Calculated properties

CoTi (P4/mmm, #123), on the lattice of CoMn by r²SCAN (remark: doubtful) → density of states within about 0.4 eV of the Fermi level 1.274 states/eV per atom, spin polarisation near the Fermi level -26.02 %
NiPdZn10 (C2/m) by vdW-DF-cx → density of states within about 0.4 eV of the Fermi level 0.268 states/eV per atom
ordered Ta₁.₅Nb₀.₅HfC₃ (P3m1, #156) by HISS → density of states within about 0.4 eV of the Fermi level 0.218 states/eV per atom
Sr4IrRu (P4/mmm) by OFR2 → density of states within about 0.4 eV of the Fermi level 0.810 states/eV per atom
Hf₂Nb₃Mo (Cmmm, #65) by HSE06 → density of states within about 0.4 eV of the Fermi level 0.824 states/eV per atom, highest zone-centre vibration of the computed cell 226.7 cm⁻¹, energy of mixing from Hf5Mo and Nb5Mo in the Cmmm structure 54.49 meV/atom
Pt₃Pd₃Ag₃AlIn₂ (Cmm2, #35) by LDA → density of states within about 0.4 eV of the Fermi level 0.287 states/eV per atom
Sc₃N₂ (C2/m, #12) by r²SCAN → density of states within about 0.4 eV of the Fermi level 0.365 states/eV per atom
Si₄GeC₃ (P4̄3m, #215) by PBEsol → density of states within about 0.4 eV of the Fermi level 0.180 states/eV per atom, energy of mixing from SiC and SiGe in the F-43m structure 391.3 meV/atom
ordered MgTaI₀.₅Br₃.₅ (Cm, #8), on the lattice of Mg2V2IBr7 by LDA → density of states within about 0.4 eV of the Fermi level 0.424 states/eV per atom
ReSeS (P2/m, #10) by rVV10 → density of states within about 0.4 eV of the Fermi level 0.379 states/eV per atom, shear modulus (Hill average) 27.81 GPa, Young's modulus (Hill average) 71.35 GPa, Poisson's ratio (Hill average) 0.283
TaZrVN3 (P3), on the lattice of TaNbVN3 by PBEsol → density of states within about 0.4 eV of the Fermi level 0.326 states/eV per atom
LaO (Fddd, #70) by HSE06 (remark: doubtful: the average over energy may be far from the value at the Fermi level itself, and can even change the other way) → density of states within about 0.4 eV of the Fermi level 0.271 states/eV per atom
Hf2WAu (Cmmm) by HSE06 → density of states within about 0.4 eV of the Fermi level 0.617 states/eV per atom, highest zone-centre vibration of the computed cell 169.5 cm⁻¹
ordered Mg₀.₇₅Cd₀.₂₅B₂ (P6/mmm, #191) by BEEF-vdW → density of states within about 0.4 eV of the Fermi level 0.216 states/eV per atom, shear modulus (Hill average) 99.86 GPa, Young's modulus (Hill average) 245.0 GPa, elastic constant C11 407.7 GPa, elastic constant C12 73.96 GPa, elastic constant C13 37.78 GPa
Ba2Y2Li3Ag (I4mm) by PBEsol → density of states within about 0.4 eV of the Fermi level 1.079 states/eV per atom, shear modulus (Hill average) 12.11 GPa, Young's modulus (Hill average) 30.86 GPa, highest zone-centre vibration of the computed cell 291.1 cm⁻¹, energy of mixing from BaYAg2 and BaYLi2 in the P4/mmm structure -15.15 meV/atom, Poisson's ratio (Hill average) 0.274
K₂N₂Cl (C2/m, #12) by HSE12s → density of states within about 0.4 eV of the Fermi level 0.353 states/eV per atom
LuScIn₄S₈ (C2/m, #12) by LDA → density of states within about 0.4 eV of the Fermi level 0.385 states/eV per atom
Mg₃Y₆Cu₂Ni (Cmmm, #65), +1% biaxial strain in the (010) plane, other dimensions held by r²SCAN → density of states within about 0.4 eV of the Fermi level 0.705 states/eV per atom, energy relative to the unstrained cell 1.647 meV/atom, mean in-plane stress, positive in tension 1.112 GPa
HfTiMoCu (Imm2, #44) by PBEsol → density of states within about 0.4 eV of the Fermi level 0.744 states/eV per atom
Zr6ScGa2N3 (C2/m) by r²SCAN → density of states within about 0.4 eV of the Fermi level 0.719 states/eV per atom
BaZnGe (P4/nmm, #129) by HSE12+SOC → density of states within about 0.4 eV of the Fermi level 0.126 states/eV per atom
CoNiCuSn (Pmmm) by r²SCAN → density of states within about 0.4 eV of the Fermi level 0.788 states/eV per atom, highest zone-centre vibration of the computed cell 272.9 cm⁻¹, energy of mixing from Ni2CuSn and Co2CuSn in the P4/mmm structure 46.74 meV/atom
VTaNbC₃ (C2, #5) by r2SCAN+SOC → density of states within about 0.4 eV of the Fermi level 0.443 states/eV per atom
LiCrBr₄ (I4̄, #82) by AM05 → density of states within about 0.4 eV of the Fermi level 0.500 states/eV per atom, largest spin moment on one atom 3.043 μB
CdSn₂Te₂Se (C2, #5) by r2SCAN+SOC → density of states within about 0.4 eV of the Fermi level 0.148 states/eV per atom
Cr3Si-type Nb₃Pt by r²SCAN → density of states within about 0.4 eV of the Fermi level 1.052 states/eV per atom, shear modulus (Hill average) 88.40 GPa, Young's modulus (Hill average) 233.6 GPa, elastic constant C11 398.6 GPa, elastic constant C12 126.9 GPa, elastic constant C44 65.85 GPa
Cd₂Gd₂NiPtGe₄ (C222, #21) by PBEsol+U → density of states within about 0.4 eV of the Fermi level 0.273 states/eV per atom, spin polarisation near the Fermi level 0.58 %, largest spin moment on one atom 6.921 μB
Ni₅PtB₆ (Cm, #8) by MS0 → density of states within about 0.4 eV of the Fermi level 0.246 states/eV per atom
TiPtNiZn (F222, #22) by PBEsol (remark: doubtful: the average over energy may be far from the value at the Fermi level itself, and can even change the other way) → density of states within about 0.4 eV of the Fermi level 0.678 states/eV per atom
SrAgCuSi₂ (F222, #22) by PBEsol → density of states within about 0.4 eV of the Fermi level 0.321 states/eV per atom, highest zone-centre vibration of the computed cell 382.7 cm⁻¹
RhAl5 (I4/mcm) by r²SCAN → density of states within about 0.4 eV of the Fermi level 0.289 states/eV per atom
Ba6Co2NiGe3 (Cm) by r²SCAN → density of states within about 0.4 eV of the Fermi level 0.612 states/eV per atom, spin polarisation near the Fermi level -10.58 %, largest spin moment on one atom 1.743 μB